Crystal & Case & Functional & Remark & Result \\
\hline
OH-terminated α-cristobalite SiO$_{2}$(101) with 4.9 single Si-OH groups per nm² & band of the wag of CH2 bonded to C and O (the lower in wavenumber of 2 such; one mode per cell) at the reacting site after the step O-HfCl3* + glycol → O-HfCl2(OCH2CH2OH)* + HCl (earlier: HfCl4 binds at O-H and loses Cl as HCl), simulation cell of 1.6 nm² & PBEsol & not checked against measurements; another conformer than in r2SCAN+rVV10; the product may have lower forms & infrared intensity per cell for polarization perpendicular to the surface 1.0 km/mol \\
β-Si$_{3}$N$_{4}$(0001) with NH$_{2}$ and NH coverages of 6.0 and 6.0 nm⁻² & band of the symmetric Si-C stretch of CH3 bonded to Si (mixed with the symmetric Si-N stretch of NH bonded to two Si; 2 modes per cell) at the reacting site after the step N-H* + SiMe3(NMe2) → N-SiMe2(NMe2)* + CH4, simulation cell of 1.5 nm² & PBEsol & not checked against measurements; the product may have lower forms; rough, from few k-points & in-plane infrared intensity I$_{x}$ + I$_{y}$ per cell 32 km/mol \\
amorphous HfO$_{2}$ with a surface F coverage of 6.7 nm⁻² & band of the antisymmetric Hf-F stretch of F bonded to two Hf (one mode per cell), simulation cell of 1.2 nm² & PBEsol & not checked against measurements; one small patch, and a learned potential made the glass & infrared intensity per cell for polarization perpendicular to the surface 2.5 km/mol \\
Si(100)-(2×1), with one H on each dimer atom & band of the bend of CH bonded to two C and Hf (mixed with the rock of CH3 bonded to N; the 3rd highest in wavenumber of 6 such; 2 modes per cell) at the reacting site after the step Si-H* + HfCp(NMe2)3 → Si-Hf(C5H5)(NMe2)2* + HNMe2, 1.2 nm² cell & r²SCAN+rVV10 & not checked against measurements; the product may have lower forms & infrared intensity per cell for polarization perpendicular to the surface 0.1 km/mol \\
clean Ru(0001) surface & band of the symmetric C-H stretch of CH3 bonded to N (mixed with the symmetric C-H stretch of CH2 bonded to N and Ru; one mode per cell) at the reacting site after the step NMe2* → MeN=CH2* + H* (earlier: NMe2 is adsorbed alone), simulation cell of 1.0 nm² & r²SCAN+rVV10 & not checked against measurements; the product may have lower forms & infrared intensity per cell for polarization perpendicular to the surface 0.1 km/mol \\